Calculated properties

We ran transition-state theory on HSE06-D3(BJ)//r2SCAN+rVV10 on the reaction C2H5* + H* → C2H6(g) (recombinative desorption) at two top atoms that face each other across a trough (Ga-C2H5 and As-H) on otherwise clean GaAs(110) surface (in-plane supercell area 1.35 nm²) (remark: r2SCAN+rVV10 missed its lab check on barriers) and found that its decadic logarithm of the kinetic constant for passing over the barrier, k in s⁻¹, at 400 °C is 4.9, its decadic logarithm of the kinetic constant for passing over the barrier, k in s⁻¹, at 550 °C is 6.3 and its decadic logarithm of the kinetic constant for passing over the barrier, k in s⁻¹, at 700 °C is 7.3.

When randomly distributed substitutional Al on Ni sites in Ni3Al (Pm-3m, cubic) (defect site fraction 2.9/100 overall, 4% on Ni sites, spin-polarized with FM initial guess) is calculated with DFT (PBEsol), the ρ is 7.54 g/cm^3 and the (V − V_perfect)/V_perfect at equal number of lattice sites (uncertainty ≥ 0.5 pp) is 1.1 %.

When a defect pair of Si on the Ga site and Li on the Ga site (Si(Ga)–Li(Ga)) in wurtzite GaN (P6_3mc, hexagonal) (defect charge of -1) is calculated with r2SCAN meta-GGA (remark: such values missed their lab check, which had only other elements), the initial-state Ga 2p core-level binding energy shift relative to the pristine crystal, averaged over 2 atoms at 2.7 Å from the defect center (lower value of 2 inequivalent site types at that distance) is -0.44 eV, the average initial-state Ga 2p core-level shift (CLS, binding-energy scale) from pristine bulk for 2 atoms in the shell 2.7 Å from the defect center, higher in value of the shell's 2 environments is -0.37 eV, the initial-state Ga 2p core-level binding energy shift relative to the pristine crystal, averaged over 2 atoms at 4.2 Å from the defect center (lower value of 2 inequivalent site types at that distance) is -0.67 eV, the Ga 2p BE shift vs. defect-free bulk in the initial-state approximation (single atom 4.2 Å from the defect centre, higher-valued of 2 environments at this distance) is -0.03 eV and the average change in gallium 2p binding energy from its perfect-crystal value for 2 atoms 4.5 Å from the defect center (initial-state approximation) is -0.65 eV.

When a vacancy of C next to interstitial H in 4H-SiC (P63mc) (on the hexagonal site of C, net spin 1 μB at charge +2 and 0 μB at charge +1, in a metastable form at charge +1) is calculated with r2SCAN meta-GGA (remark: one charge is never the lowest (negative U)), the generalised configuration coordinate offset ΔQ between the +2 and +1 charge states is 1.73 amu^½ Å and the maximum atomic displacement between charge states +2 and +1 is 0.18 Å.

We ran B2GP-PLYP-D3(BJ)//ωB97X-D3(BJ) on the gas-phase dissociative ionization e⁻ + YCl2(NEt2) → YCl(NEt2)⁺ (rearranged) + Cl + 2 e⁻ (remark: not checked against measurements) and found that its thermochemical reaction threshold ΔE(0 K) is 10.88 eV.

When the reaction SiH2Cl2* → SiHCl2* + H* on Ru/Si-terminated CsCl-type RuSi(110) precovered with 3.1 PF3 per nm² (0.97 nm² cell) is calculated with rev-vdW-DF2 (remark: this method missed its lab check on clean surfaces' barriers), the reverse activation barrier from the separately adsorbed products is 0.45 eV, the transition-state level on the energy profile, with the gas-phase reactant as zero is -1.02 eV and the ΔE_TS relative to the clean surface (gas-phase reference for both) is 0.38 eV.

We ran r2SCAN-D4/SMD//B3LYP-D4 with no outer waters on the complexation equilibrium [Fe(C2H4NO2)2(H2O)2]⁺ + C2H4NO2⁻ ⇄ [Fe(C2H4NO2)3] + 2 H2O in water (ligand, in any protonation state: glycinate) (remark: the same calculation in ωB97M-V/SMD missed its lab check; the method's mean absolute error on like measurements is 10.1 log units) and found that its binding constant expressed as log10 K at 25 °C is 16.0.

We ran r2SCAN meta-GGA on an O atom (bonded to 2 Ga and 1 Zn; to 2 Ga and 2 Zn without the defect; 3.29 Å from the defect) at an O vacancy (charge 0; the missing O was bonded to 1 In and 3 Zn; nearest metals Zn at 1.5 Å, In at 1.9 Å, Zn at 2.3 Å, Zn at 2.5 Å and Zn at 3.7 Å) in a-In–Ga–Zn–O with cation ratio In:Ga:Zn = 2:1:2 (remark: not checked against measurements; a learned potential made the glass; with the core hole its sign may differ) and found that its O 1s BE shift (initial state only) vs. mean O BE of the defect-free film is -0.04 eV and its defect-induced initial-state shift in the O 1s binding energy of the same atom is 0.36 eV.

We ran PBE0-D3(BJ)/SMD//B3LYP-D4 on HF2⁻-mediated Si–N bond breaking with NH4⁺ participation in the SiCN model compound Si(CH3)(OH)2-NHSiH3 in water (1 M pre-complexed etchant, +3 explicit H2O, associative route) (remark: this method missed its lab check) and found that its Gibbs free energy of the reactant complex relative to the separated reactants at 25 °C is 22.6 kJ mol⁻¹, its ΔG‡(TS1) vs. separated reactants (Si–F formation, 25 °C) is 61.0 kJ mol⁻¹, its ΔG of the first intermediate (adduct) vs. separated reactants at 25 °C is 54.0 kJ mol⁻¹, its TS2 free energy referenced to the free reactants (H-transfer step, T = 25 °C) is 56.7 kJ mol⁻¹, its Gibbs free energy of the second intermediate (adduct) relative to the separated reactants at 25 °C is 16.6 kJ mol⁻¹ and its free energy of the product complex with respect to the isolated reactants at 25 °C is -30.5 kJ mol⁻¹.

When the reaction CH2C(CH2)N* → CH2CN* + CH2* on Hf/N-terminated HfN(100) is calculated with r2SCAN+rVV10//rev-vdW-DF2 (remark: the same calculation in rev-vdW-DF2 missed its lab check), the activation energy from the adsorbed reactant is 1.51 eV.

When an O atom (neighbours Ga at 1.86 Å (which has 4 O), Ga at 1.88 Å (3 O), Ga at 2.00 Å (5 O); 3.51 Å from the defect) at an O vacancy holding one H (charge 0; as H on metal; the missing O was bonded to 2 In and 2 Ga; nearest metals Ga at 1.8 Å, In at 2.0 Å, In at 2.3 Å, Ga at 2.5 Å and Ga at 3.7 Å) in amorphous In-Ga oxide (In:Ga = 1:2) is calculated with HSE06 on r2SCAN geometries (remark: not checked against measurements; a learned potential made the glass; it may ionize in a larger cell; this form is never the stable one in HSE06), the Fermi contact coupling A_iso of ¹⁷O is -46.2 MHz, the ¹⁷O HFC tensor principal value of least magnitude is -35.5 MHz, the principal ¹⁷O hyperfine coupling constant of intermediate magnitude is -35.6 MHz and the principal value of A(¹⁷O) with the largest magnitude is -67.4 MHz.

We ran r2SCAN meta-GGA on an O atom (bonded to 3 Ga and 1 Zn; 3.92 Å from the defect) at an O vacancy holding one H (charge -1; as H on metal; the missing O was bonded to 3 Ga and 1 Zn; nearest metals Ga at 1.5 Å, Ga at 1.8 Å, Zn at 2.2 Å, Ga at 2.4 Å and Zn at 3.4 Å) in a-In–Ga–Zn–O with cation ratio In:Ga:Zn = 1:4:1 (remark: such values missed their lab check; a learned potential made the glass; it may ionize in a larger cell; metals trap two of the electrons, and in HSE06 such forms are almost never as stable as charge +1) and found that its NQCC C_Q for ¹⁷O is -3.41 MHz and its electric field gradient asymmetry parameter is 0.77.